{"formula": "gas-phase oxidative-addition pathway from NiCl2 + CH3CH2I to Ni(C2H5)Cl2I", "xc": "PW6B95-D3(BJ)//ωB97X-D3(BJ)", "remark": "the same calculation in ωB97M-V missed its lab check on transition metals' reaction enthalpies; spin-contaminated; a ground state's spin is unsure; a species has a lower, rearranged form", "enthalpy change from reactants to products at 298 K [kJ/mol]": 73.6}
{"formula": "PtI adsorbed on Pt(111)", "xc": "optB88-vdW//rev-vdW-DF2", "remark": "the same calculation in rev-vdW-DF2 missed its lab check", "formation energy relative to Pt(s), HI(g) and H2(g) [eV]": -0.87}